First-principles data

We ran B1WC on CuHg<sub>2</sub>AlSe<sub>4</sub> [I-4, tetragonal] (at the lattice parameters of CuHg<sub>2</sub>AlS<sub>4</sub>) and found that its calculated band gap E<sub>g</sub> is 1.2 eV.

When BaCaMgAu<sub>2</sub> [I-4m2, tetragonal] is calculated with LDA+SOC, the calculated band gap E<sub>g</sub> is 0.0 eV.